Simulation summary

Crystal & Case & Method & Remark & Ionization potential [eV] \\
\hline
hafnium(IV) selenide & two-dimensional (2D) nanosheet & PBEsol & - & 5.5 \\
platinum ditelluride & two-dimensional (2D) nanosheet & MS2 & - & 4.8 \\
ordered Mg$_{0.5}$Cd$_{0.5}$I$_{1.25}$Cl$_{0.75}$ & two-dimensional (2D) nanosheet, strained +4% along both in-plane axes & PBE & - & 6.4 \\
SnSb$_2$S$_2$Te$_2$ & two-dimensional (2D) nanosheet, strained +4% along both in-plane axes & rSCAN & doubtful & 5.5 \\
CuBr & sheet, on the lattice of CuI & HSE06 & - & 6.4 \\
WMo$_2$S$_6$ & two-dimensional (2D) nanosheet, strained +1.6% along both in-plane axes & PBEsol & - & 5.9 \\
indium monoiodide & two-dimensional (2D) nanosheet & PBE & - & 4.9 \\
YInSe2Cl2 & sheet, on the lattice of YInTe2Cl2 & RPBE & doubtful & 6.5 \\